Au2SnO4 in P1; r2SCAN+rVV10; mass density: 9.81 g/cm^3; ΔE vs. competing phases: 92 meV per atom; atomisation energy per atom: 4.04 eV atom⁻¹; DOS at E_F: 0.17 per eV per atom
AgScMoO5 in P21/c; r2SCAN; mass density: 4.96 g/cm^3; ΔE vs. competing phases: 94 meV per atom; atomisation energy per atom: 5.58 eV atom⁻¹
CuAsF5 in P21/m; r2SCAN+rVV10; mass density: 4.13 g/cm^3; ΔE vs. competing phases: 160 meV per atom; atomisation energy per atom: 3.61 eV atom⁻¹
Mo2HfO5 in #223; r2SCAN; mass density: 7.81 g/cm^3; ΔE vs. competing phases: 165 meV per atom; atomisation energy per atom: 6.43 eV atom⁻¹; DOS at E_F: 0.27 per eV per atom
AlTi2N in #194; HSE06; mass density: 4.41 g/cm^3; ΔE vs. competing phases: -53 meV per atom; vs experiment: density = 4.3 g/cm³ (H phase, from X-ray lattice parameters)
CaCdVO3Te in P21; r2SCAN; mass density: 4.36 g/cm^3; ΔE vs. competing phases: 69 meV per atom; atomisation energy per atom: 4.91 eV atom⁻¹
GaAuCaO4 in #160; r2SCAN; mass density: 7.18 g/cm^3; ΔE vs. competing phases: 331 meV per atom; atomisation energy per atom: 4.33 eV atom⁻¹; DOS at E_F: 0.24 per eV per atom
AgCuC in #147; r2SCAN; mass density: 7.86 g/cm^3; ΔE vs. competing phases: 54 meV per atom; atomisation energy per atom: 4.74 eV atom⁻¹; DOS at E_F: 0.19 per eV per atom